Q: What does evGW@r2SCAN give for Te substituting for Se (site 7 of 7) in Sn3PtSSe7 in P1 (1 in 14) (remark: doubtful)?
A: The calculated widest gap near the Fermi level is 0.683 eV and the calculated gap between filled and empty levels is 0.683 eV.

Q: What does vdW-DF3-opt1 give for Zr2Co in I4/mcm?
A: The density of states within about 0.4 eV of the Fermi level is 1.140 states/eV per atom.